We ran r²SCAN with HSE06 band edges on As on O's site in PbZrO3 (Pbam) (on the 4e site with 2 Zr + 2 Pb neighbours at a mean 2.33 Å) (remark: the host's gap is unsure; this method missed its lab check) and found that its transition level (5+/4+) above E$_v$ is 1.88 eV and its transition level (5+/4+) below E$_c$ is 1.98 eV.

We ran rev-vdW-DF2//r²SCAN+rVV10 on the ligand transfer F* + GaCl3 → Cl* + GaFCl2, which hands Cl to a top Al atom (originally bonded to 5 F) on α-AlF3(01-12) at its fivefold site (1.92 nm² cell) (remark: not checked against measurements; the ligand ends on another atom) and found that its reaction energy from the deepest bound state found to the separated products is 2.26 eV.

We ran r²SCAN-D4//ωB97X-D3(BJ) on the gas-phase dissociative electron attachment e⁻ + TaCl3(OiPr)2 → TaCl3(OiPr)⁻ + OiPr (remark: not checked against measurements) and found that its reaction threshold energy from thermochemistry at 0 K is 2.91 eV.

When CF$_2$C(O)CC(CF$_3$)O on Al/Cu-terminated η2-CuAl(001) (axis setting b < c < a) is calculated with rev-vdW-DF2, the Bader charge on the adsorbate (net) is -2.50 e, the adsorbate-induced work function change, one adsorbate per 1.48 nm² is 0.79 eV and the highest harmonic wavenumber of the adsorbate is 1462 1/cm.

We ran HSE06 on the Mn$_{Ga}$–Li$_{Ga}$ complex in hexagonal gallium nitride (charge +1, spin 1/2, about Cs symmetry, nucleus: Ga with 4 N at 1.93 to 1.95 Å, 5.19 Å from the atom with the most spin) (remark: the ground state is unsure; may not be the lowest state of this charge; may be spin-contaminated; the isotropic part lacks core polarization) and found that its principal value of A(⁶⁹Ga) closest to zero is 95.8 MHz, its intermediate-magnitude principal value of the ⁶⁹Ga hyperfine tensor is 98.3 MHz and its principal value of A(⁶⁹Ga) with the greatest magnitude is 99.8 MHz.

We ran LAK ΔSCF on r²SCAN geometries on an O atom (neighbours In at 2.06 Å (which has 5 O), In at 2.17 Å (6 O), In at 2.20 Å (5 O), In at 2.27 Å (5 O); 2.39 Å from the defect) at an O vacancy holding one H (charge +1; as H on metal; the missing O was bonded to 4 In; nearest metals In at 1.9 Å, In at 2.1 Å, In at 2.4 Å, In at 2.6 Å and In at 3.3 Å) in amorphous In-Zn oxide (In:Zn = 2:1) (remark: not checked against measurements; a learned potential made the glass; without the cell's charged background, about 0.2 eV higher per unit of positive charge) and found that its O 1s binding energy relative to the average for oxygen in the defect-free film is 0.33 eV.

We ran G0W0@ωB97X-D3(BJ)//ωB97X-D3(BJ) on gaseous α-terpinene (name: 1-isopropyl-4-methyl-1,3-cyclohexadiene) and found that its IE of occupied level 7, numbered from the top with degenerate levels merged is 12.6 eV, its IE of occupied level 8, numbered from the top with degenerate levels merged is 12.9 eV, its IE of occupied level 9, numbered from the top with degenerate levels merged is 13.6 eV, its IE of occupied level 10, numbered from the top with degenerate levels merged is 13.6 eV, its IE of occupied level 11, numbered from the top with degenerate levels merged is 14.1 eV and its IE of occupied level 12, numbered from the top with degenerate levels merged is 14.6 eV.

When the reaction Hf* + 4 F* + Sn(acac)2(g) → Hf vacancy + HfF3(acac)(g) + SnF(acac)(g) at a top Hf atom (originally bonded to 6 F; already out on the surface, 6.3 Å from its lattice site) on fluorinated monoclinic HfO2(-111), with 18.3 F per nm² (in a rebuilt form of the surface, 1.31 nm² cell) is calculated with ωB97M-V//r²SCAN+rVV10 (remark: r2SCAN+rVV10 missed its lab check on which materials etch; the surface has many rebuilt forms, and lower ones may exist; the surface is metastable, as it has a lower form), the ΔE$_{rxn}$ per atom removed (overall reaction) is 2.06 eV.

When a C atom (bonded to N and 3 C) of intact adsorbed Ta(NtBu)(NEt2)3 on Al$_2$O$_3$(0001) (α phase, clean surface) (coverage = 0.73/nm2) is calculated with r²SCAN on r²SCAN+rVV10 geometries (remark: partly dissociated, with a bond stretched by over 18%), the C Bader charge (ground state) is 0.46 e, the q$_{Bader}$(C) with the core hole (hole charge included) is -0.63 e and the number of electrons gained by the adsorbate on core-hole formation from Bader analysis, which overestimates the charge transfer is 0.14.

When randomly placed Ge atoms on Rh sites in Rh (Fm-3m) (12.0 per 100 lattice sites) is calculated with PBEsol, the r.m.s. atomic displacement √⟨u²⟩ relative to the lattice sites is 0.08 Å and the maximum principal strain relative to the perfect crystal at equal volume, in any cell, ±2 percentage points is 0.5 %.

When an O atom (bonded to 4 In; 2.83 Å from the defect) at an O vacancy (charge +2; the missing O was bonded to 2 In, 1 Ga and 1 Zn; nearest metals In at 2.3 Å, In at 2.6 Å, Zn at 2.7 Å, Ga at 2.7 Å and In at 3.4 Å) in amorphous In-Ga-Zn oxide (In:Ga:Zn = 2:3:1) is calculated with HSE06 on r²SCAN geometries (remark: such values missed their lab check; a learned potential made the glass), the ¹⁷O quadrupole coupling C_Q (eQV_zz/h) is -1.97 MHz.

When an O atom (bonded to 2 Si at 1.65 to 1.66 Å with an angle of 131°; 0.7 Å from the defect's centre; 3.3 Å into the amorphous Si2N2O from the interface) at an N vacancy (charge 0; spin moment 1 μB; 2.7 Å into the amorphous Si2N2O from the interface) in a stack of Si2N2O on Si(001) is calculated with PBEsol ΔSCF on HSE06 geometries (remark: atoms' shifts narrowly missed their lab check; one small model of the interface; atoms move off their sites), the initial-state contribution to the O 1s core-level shift relative to the same atom without the defect is 0.28 eV and the core-hole screening contribution to the O 1s shift with respect to the same atom in the absence of the defect is -0.15 eV.

We ran r²SCAN on a Ga atom (bonded to 4 O; 2.89 Å from the defect) at an O vacancy holding one H (charge +1; as H on metal; the missing O was bonded to 3 Ga; nearest metals Ga at 1.9 Å, Ga at 2.0 Å, Ga at 2.1 Å, Ga at 3.0 Å and Ga at 3.5 Å) in amorphous ternary oxide containing gallium and zinc in a mole ratio of 5 to 1 (remark: such values missed their lab check; a learned potential made the glass; the sign means little, as η is near 1) and found that its ⁷¹Ga NMR quadrupolar coupling parameter C_Q is 8.6 MHz and its quadrupolar asymmetry parameter η$_Q$ is 0.99.

We ran r²SCAN ΔSCF on r²SCAN+rVV10 geometries on a C atom (in C4H11O3Si; bonded to 2 H, O and C; one of 2 alike) of the adsorbed product of the step O-Si(OEt)3* + H2O → O-Si(OH)(OEt)2* + EtOH (earlier: Si(OEt)4 binds at O-H and loses OEt as EtOH) on hydroxylated monoclinic HfO2(-111), with 2.3 terminal OH and 2.3 bridging OH per nm² (coverage 0.76 per nm²) (remark: not checked against measurements; the product may have lower forms) and found that its core-level C 1s binding-energy shift relative to C bonded to 2 H, O and C in gaseous Si(OEt)4 is -0.78 eV, its initial-state part of the C 1s shift (relative to C bonded to 2 H, O and C in gaseous Si(OEt)4) is 0.34 eV and its final-state (screening) part of the C 1s shift (relative to C bonded to 2 H, O and C in gaseous Si(OEt)4) is -1.12 eV.

We ran HSE06 on interstitial oxygen near the interface between amorphous Hf$_{0.5}$Zr$_{0.5}$O$_2$ and the underlying amorphous SiO$_2$ (4.0 Å into the amorphous Hf0.5Zr0.5O2 from interface 1, bonded to 3 Hf + 1 O at charge +2, bonded to 1 Hf + 1 Si at charge -2, Fermi level at the VBM of amorphous Hf0.5Zr0.5O2, against O2 molecules) (remark: one site in one model; includes a wider rearrangement of the stack; not converged with the cell's size; its depth differs with its charge; not checked against measurements) and found that its defect formation energy E$_f$ for q = -1 is 3.11 eV and its defect formation energy E$_f$ for q = -2 is 4.06 eV.

When gaseous MnBr (name: manganese monobromide) is calculated with binary-encounter-Bethe (BEB) theory on G0W0 levels//ωB97X-D3(BJ) (remark: not checked against measurements), the total electron-impact ionization cross section at the peak is 8.58 Å² and the E(σ$_{max}$) for electron-impact ionization is 60 eV.